Compound; Symmetry; Case; Theory; N↑ − N↓ in the atom's Voronoi cell [electrons]; net s-electron spin within the atom's projector augmented-wave sphere [electrons]; p contribution to the site's PAW-sphere spin magnetisation [electrons]; d contribution to the site's PAW-sphere spin magnetisation [electrons]
diamond cubic Si; Fd-3m; In on Si's site next to Sn on Si's site, charge 0, spin 1/2, about C3v symmetry, nucleus: Si with 4 Si at 2.34 to 2.36 Å, 7.87 Å from the atom with the most spin, mean of 3 alike; HSE06 hybrid DFT; 0.013; 0.001; 0.006; 0.001
4H-SiC; P63mc; B on Si's site next to interstitial H, 4H polytype, charge -1, spin 1/2, on the hexagonal site of Si, about C3v symmetry, nucleus: Si with 4 C at 1.88 to 1.91 Å, 3.09 Å from the atom with the most spin, mean of 6 alike; HSE06 hybrid DFT; 0.019; 0.001; 0.004; 0.002